Pm-3n V3Sb(110) on I-42d CuGaTe2(110) by r2SCAN+rVV10 (remark: this method failed a lab check: work of separation) => separation work 3.22 J/m2
film of TiAl(110) on TaN(10-10) (P-6m2) by r2SCAN+rVV10 => separation work 3.66 J/m2, d<sub>min</sub> (film–substrate) 1.91 Å, Φ(film) − Φ(substrate) -1.36 eV
P-4m2 InGaP2(112) [zincblende (110)] on P2/c GdTaO4(001) by r2SCAN+rVV10 => separation work 0.70 J/m2, d<sub>min</sub> (film–substrate) 1.93 Å, interface dipole potential step ΔV 0.55 eV
film of ZnSb(100) on Sb<sub>2</sub>Se<sub>3</sub>(101) by r2SCAN+rVV10 => separation work 0.31 J/m2, d<sub>min</sub> (film–substrate) 2.46 Å, interface dipole potential step ΔV -0.11 eV
Pnma SrNbO3(010) on Fm-3m GeTe(100) by r2SCAN+rVV10 (remark: this method failed a lab check: work of separation) => separation work 1.04 J/m2
film of TbVO<sub>4</sub>(110) on Ca<sub>2</sub>Si(100) by r2SCAN+rVV10 => separation work 0.89 J/m2, d<sub>min</sub> (film–substrate) 2.25 Å, interface dipole potential step ΔV 2.16 eV
film of Hf<sub>3</sub>AlN(001) on GaPO<sub>4</sub>(10-10) by r2SCAN+rVV10 (remark: this method failed a lab check: work of separation) => separation work 1.95 J/m2
F-43m InAs(100) on C2/m Ga2O3(100) by r2SCAN+rVV10 => separation work 0.61 J/m2, d<sub>min</sub> (film–substrate) 2.28 Å, interface dipole potential step ΔV -0.11 eV
film of ScPt<sub>3</sub>(111) on LiO(0001) by r2SCAN+rVV10 (remark: this method failed a lab check: work of separation) => separation work 1.78 J/m2
film of TaSi<sub>2</sub>(0001) on hexagonal Co(0001) by r2SCAN+rVV10 => separation work 4.42 J/m2, d<sub>min</sub> (film–substrate) 2.25 Å, Φ(film) − Φ(substrate) -0.72 eV
film of V<sub>6</sub>C<sub>5</sub>(0001) on WS<sub>2</sub>(0001) by r2SCAN+rVV10 (remark: this method failed a lab check: work of separation) => separation work 0.44 J/m2
In(101)/RuO<sub>2</sub>(100) by r2SCAN+rVV10 (remark: this method failed its lab check) => ideal work of separation (W<sub>sep</sub>) 1.73 J/m2, work of adhesion (capped at twice the metal surface energy) 1.03 J/m2, contact angle 0 °